Computed values

Crystal  Symmetry  Functional  Bandgap pressure coefficient α_P [meV/GPa]  Theoretical volume deformation potential of the band gap a_V [eV]  Theoretical hydrostatic deformation potential of the lowest direct gap (dE/d ln V) [eV]  Bulk modulus B [GPa]
CH5NTeZn  Pbca, orthorhombic  r2SCAN+rVV10  217  -3.14  -3.17  14.5